| compound | symmetry | system | functional | remark | IP [eV] |
|---|---|---|---|---|---|
| (100)-oriented Al3PAs2 surface | C2, No. 5 | 17.8 Å slab | optPBE-vdW | - | 5.60 |
| (11-20)-oriented In2Ga3AsSb4 surface | R3m, No. 160 | 6.6 Å slab | SOGGA | - | 4.66 |
| (11-20)-oriented MgPb3S2Se2 surface | R3m, No. 160 | 4.1 Å slab | PBEsol | - | 5.14 |
| Cs2NaScH6 | - | (110) film, about 9 Å thick | optB88-vdW | - | 5.18 |
| (11-20)-oriented NaYSSe surface | R3m, No. 160 | 8.0 Å slab | vdW-DF3-opt2 | - | 5.20 |
| (100)-oriented InGa4P2As3 surface | I-4m2, No. 119 | 6.0 Å slab | HSE06 | - | 5.44 |
| GaTeSiAs | P3m1, No. 156 | 2D form, 4 layers thick | rev-vdW-DF2 | doubtful | 5.13 |
| Bi2Te2Se | P21/m | (100) surface, 12.3 Å film | LDA | - | 5.20 |